Computed values

| compound | symmetry | system | functional | result |
|---|---|---|---|---|
| Ag2Al2SSe3 | C2 | (100) face, 16.3 Å thick layer | r²SCAN | surface energy per unit area 0.77 J m⁻² |
| Ti2Pt2AlSb | I-42d | - | r²SCAN | atomic volume 18.8 Å³ per atom |
| MgZn2S2Se | Cm | V_Mg (q = 0) defect, 36-atom simulation cell, with respect to the elemental phases | PET-OMat-S (machine-learned potential) | formation energy E_f 5.02 eV |
| TiTaMoRu | F-43m | W_Mo defect, 1 in every 8 substituted | r²SCAN | DOS near E_F (about ±0.4 eV) 0.653 states/eV per atom |